{"formula": "Ta2O5 (tantalum pentoxide)", "sg": "Pmmn", "case": "(010) face, film 19.5 angstroms in thickness", "xc": "HSE06@PBE", "ionization energy [eV]": 6.81}
{"formula": "(11-20) ordered Ga0.75Al0.25As surface", "sg": "R3m", "case": "film 10.0 angstroms in thickness", "xc": "DFT (LDA)", "ionization energy [eV]": 5.07}
{"formula": "(11-20) hexagonal-diamond germanium surface", "sg": "P63/mmc", "case": "hydrogen-terminated film, 16.2 Å thick", "xc": "revPBE", "ionization energy [eV]": 4.26}
{"formula": "(100) ordered AlP0.4As0.6 surface", "sg": "I-4m2", "case": "film 7.9 angstroms in thickness", "xc": "DFT-HSE06", "ionization energy [eV]": 5.95}
{"formula": "ordered SnS1.5Se0.5", "sg": "C2/m", "case": "atomically thin sheet, thickness of 2 layers", "xc": "PBE+D3(BJ)", "ionization energy [eV]": 6.23}
{"formula": "tetragonal BiOBr", "sg": "P4/nmm", "case": "sheet, 2 layers", "xc": "rVV10", "ionization energy [eV]": 7.29, "expt.": "BiOBr (P4/nmm): ionisation energy 5.94 eV (as-prepared powder, UPS)"}
{"formula": "MoSeS (molybdenum sulfide selenide)", "sg": "C2/m", "case": "atomically thin sheet, 1-layer-thick film", "xc": "r²SCAN+D3(BJ)", "ionization energy [eV]": 5.79}
{"formula": "(110) zinc-blende gallium arsenide surface", "case": "film 12.2 angstroms in thickness", "xc": "DFT-PBE", "ionization energy [eV]": 4.90, "expt.": "ionisation energy 5.5 eV (zinc blende, single crystal, (110) face, cleaved in UHV)"}
{"formula": "rhombohedral chromium tribromide", "case": "atomically thin sheet, 1-layer-thick film", "xc": "DFT-PBE", "ionization energy [eV]": 6.24}
{"formula": "(11-20) ordered AlAs0.5Sb0.5 surface", "sg": "R3m", "case": "film 6.3 angstroms in thickness", "xc": "DFT-PBEsol", "ionization energy [eV]": 5.11}
{"formula": "WSe2 (tungsten diselenide)", "case": "point defect Mo_W in a sheet, 1 out of 12", "xc": "DFT-PBEsol", "ionization energy [eV]": 5.16}
{"formula": "Cu2Bi2Al2S3Cl8", "sg": "P63/m", "case": "atomically thin sheet, thickness of 2 layers", "xc": "DFT-PBE", "ionization energy [eV]": 6.21}